Task: estimate the r2SCAN+rVV10 result for CaYAgTe<sub>2</sub>Se (Cmcm, No. 63).
Answer: electron effective mass m* 0.66 mₑ

Q: What does r2SCAN+rVV10 give for Ba<sub>2</sub>VS<sub>4</sub> (P2<sub>1</sub>/m, No. 11)?
A: The electron effective mass m* is 3.70 mₑ.

Q: What does r2SCAN+U give for BaYCuCoO5 (P4/nmm)?
A: The electron effective mass m* is 0.99 mₑ.

Task: estimate the r2SCAN+rVV10 result for As1 Cs1 Eu1 S3 (P21/c).
Answer: electron effective mass m* 1.80 mₑ